Simulation summary

crystal & space group & case & functional & calculated bandgap [eV] \\
\hline
FeCo2(110) surface & #12 & d_slab = 13.6 Å & HSE06 hybrid DFT & 0.0 \\
Bi2AsTe(10-10) surface & #166 & d_slab = 7.8 Å & HISS & 0.0 \\
TiNbTe & #129 & - & rev-vdW-DF2 & 0.0 \\
TiV3(100) surface & #129 & d_slab = 8.9 Å & DFT-LDA & 0.0 \\
Ba2AuSb & - & (110) thin film, thickness: approx. 12 Å, indexing: ordered cell, substitution: Bi for outermost Sb & MS0 & 0.5 \\
In4AlAs3Sb2 & #160 & - & HSE06 hybrid DFT & 0.0 \\
LaAu2ZnAl & - & (100) thin film, around 8 angstroms thick, outermost aluminum swapped out for silicon & HSE06 hybrid DFT & 0.0 \\
Ni5Al3(100) surface & #55 & d_slab = 7.4 Å & HSE06 hybrid DFT & 0.0 \\
Sc3Au2Cu(101) surface & #123 & d_slab = 12.6 Å & HSE12s & 0.0 \\
Hf2Mn3Ga & P63/mmc & (10-10) surface, 4.2 Å film & HSE06 hybrid DFT & 0.0 \\
LaCoSb2(101) surface & #129 & d_slab = 8.0 Å & HSE03 & 0.0 \\
MnP-type iridium monosilicide(010) surface & - & d_slab = 6.5 Å & DFT (PBEsol) & 0.0 \\